Calculations on Sr2Mg3Zn4 intermetallic [Cmce] with r²SCAN yield a DOS at the Fermi level of 0.47 per eV per atom.

With r2SCAN+U shifted to the HSE06 gap, we obtain for Li2FeCrO4 [P-1] a refractive index at 589 nm normal to the bc plane of 2.00, a n at 589 nm along the indicatrix axis 28° from the crystallographic c axis of 2.23 and a 589 nm refractive index along an indicatrix axis inclined at 39° to b of 2.24.